r²SCAN run on wurtzite ZnO in P63mc, Si on Zn's site, charge +2 finished: Si off-site displacement Δr = 0.01 angstrom